cubic ordered Mg₀.₇₅Cd₀.₂₅S (P4̄3m, No. 215) by perturbation theory (r²SCAN) → ion-clamped dielectric constant passed to AMSET 4.1